Simulation summary

Within hybrid DFT (HSE06), a F–vacancy defect pair (F(O)–V(O)) in hafnon (HfSiO4) (charge 0, spin 1/2, about Cs symmetry, nucleus: O with 1 Si at 1.69 Å and 2 Hf at 2.11 to 2.25 Å, 1.69 Å from the atom with the most spin, mean of 2 alike) (remark: this charge is never the stable one) is found to have a principal ¹⁷O hyperfine value (smallest in size) of 0.17 MHz, a principal ¹⁷O hyperfine value (middle in size) of 0.79 MHz, a principal ¹⁷O hyperfine value (largest in size) of -10.0 MHz and a core-polarization part of the isotropic ¹⁷O hyperfine coupling of 2.32 MHz.
A C atom (bonded to 3 H and C; one of 4 alike) of intact adsorbed Ti(OEt)4 on hydroxylated α-Al2O3 (0001) facet with bridge-bonded OH at a surface concentration of 15.3/nm² (0.73 nm⁻² coverage) was studied in HSE06 ΔSCF on r2SCAN+rVV10 geometries (remark: its lab check passed, but had no case like this), where its core-level C 1s binding energy (from the vacuum level of the adsorbate-free surface, calibrated to one measured line) equals 289.63 eV.
a reconstructed, initially clean β-Si3N4(0001) surface with 2.7 adsorbed H atoms per nm² (surface area of 1.50 nm² per cell) was studied in rev-vdW-DF2//r2SCAN+rVV10, where its shift of the vacuum level from the unmodified surface (against the potential deep in the slab) equals -0.66 eV.
Within DD-r2SCAN, a Hf–Hf defect pair (Hf(La)–Hf(La)) in hexagonal La2O3 (P-3m1) (minimum-energy configuration at every charge state) (remark: not checked against measurements) is found to have a lowest principal value of the elastic dipole (positive if it expands the crystal) (charge 0) of -17.2 eV, a middle principal value of the elastic dipole (positive if it expands the crystal) (charge 0) of -5.6 eV and a highest principal value of the elastic dipole (positive if it expands the crystal) (charge 0) of -0.4 eV.
the second transition state in the aqueous cleavage of the Si-H bond of SiH2(CH3)-H (a cluster model of hydrogen-rich SiC or SiCO) by OH⁻ (3 further explicit waters, etchant at 1 mol/L, associative path; at this point: Si-H breaks) was studied in ωB97M-V/SMD//B3LYP-D4, where its Si-H Wiberg bond order (bond to the leaving group) equals 0.16, its intrinsic atomic orbital charge on the central Si equals 1.16 e and its intrinsic atomic orbital charge on the leaving H equals -0.53 e.
Within hybrid DFT (HSE06), a Ti–O defect pair (Ti(Si)–O(i)) in 4H-SiC (4H polytype, charge +1, spin 1/2, on the quasi-cubic site of Si, about Cs symmetry, nucleus: Ti with 1 O at 1.93 Å and 5 C at 1.97 to 2.83 Å, part of the defect, 2.35 Å from the atom with the most spin) (remark: not checked against measurements) is found to have a quadrupole coupling eQVzz/h of ⁴⁷Ti of 64.5 MHz and a field-gradient asymmetry η of 0.42.
Within r2SCAN+rVV10, a surface O atom (bonded to Si, and to Zr of the adsorbate; 0.4 Å below the adsorbate-free surface's top heavy atom) beside reacted Zr(OiPr)4 (turned into C12H29O4Zr (with H from the slab, on O)) on α-cristobalite SiO2 (101) with silanol number αOH = 4.9 nm⁻² (single silanols) (0.61 nm⁻² coverage) (remark: other products may be lower) is found to have a bond length O-Si of 1.58 Å and a bond length O-Zr (to the adsorbate) of 2.11 Å.
Within DFT (r2SCAN), bulk diffusion of rhenium in bcc molybdenum (remark: this method missed its lab check) is found to have an activation energy including any defect formation of 4.57 eV.
Ta in place of one Nb atom 3.3 Å below the Si-terminated NbSi2(10-12) surface was studied in rev-vdW-DF2, where its distance from Ta to the nearest Nb equals 3.21 Å.
Within harmonic transition-state theory on RPBE//rev-vdW-DF2, the reaction between surface-bound TaNI4 and one hydrogen adatom to give TaNI3 and HI, both adsorbed, on the N-terminated (10-11) face of epsilon-phase TaN (remark: the path's real top is probably higher; only an estimate, as no saddle converged) is found to have a log10 of the backward rate constant in s⁻¹ (300 °C, per site at unit coverages) of 1.2.
Ag-doped monoclinic HfO2 (P21/c) with Ag on 6.25% of cation sites and charge-compensating vacancies on 4.69% of O sites (zero pressure, one Hf30Ag2O61 SQS) was studied in hybrid DFT (HSE06) (remark: not checked against measurements), where its mean optical permittivity equals 4.23.
Within PBEsol on HSE06 geometries, a Ga dangling bond (backed by three N) (charge +1; 1.2 Å into the GaN from the interface at the Ga face (0001) of GaN; nearest its centre are Ga at 0.0 Å, N at 1.9 Å and N at 1.9 Å) in a stack of Al2SiO5 layer on the (0001) surface of GaN (remark: atoms' shifts narrowly missed their lab check; one small model of the interface) is found to have an initial-state N 1s binding-energy shift caused by the defect (mean over 2 atoms 3.7 Å from the defect's centre) of 0.36 eV.
Substitutional K on the Al site (K(Al)) in ordered In0.25Al0.75As (P-43m) (ordered alloy) was studied in r2SCAN with HSE06 band edges (remark: a further charge may be stable), where its highest stable charge equals 0.00 e and its lowest stable charge equals -2 e.
Within HSE06 on r2SCAN geometries, a Ga atom (bonded to 4 O; 3.67 Å from the defect) at an O vacancy holding two H (charge +2; as one H on metal and a hydroxyl; the missing O was bonded to 1 In and 2 Ga; nearest metals Ga at 1.8 Å, Ga at 1.9 Å, In at 2.5 Å, Ga at 3.2 Å and Ga at 3.6 Å) in amorphous indium gallium oxide with an atomic In:Ga ratio of 1:5 (remark: such values missed their lab check; a learned potential made the glass; the sign means little, as η is near 1) is found to have a quadrupole coupling C_Q of ⁷¹Ga of -11.7 MHz.
Within PBEsol on r2SCAN geometries, interstitial Ge in amorphous Ta2O5 (q = +2 e, Fermi level in mid-gap, arithmetic mean over the global-minimum sites of the cells) (remark: not checked against measurements; a learned potential made the glass) is found to have a solution energy (against bulk Ge) of -0.80 eV and a solution energy (against a free Ge atom) of -4.95 eV.
Within LAK on r2SCAN geometries, a Ga atom (bonded to 4 O at 1.79 to 1.90 Å) in amorphous InGaZnO_x (In/Ga/Zn molar ratio 2/3/1) (pristine structure from quench run 8) (remark: such values missed their lab check; a learned potential made the glass) is found to have a quadrupole coupling C_Q of ⁷¹Ga of -19.7 MHz.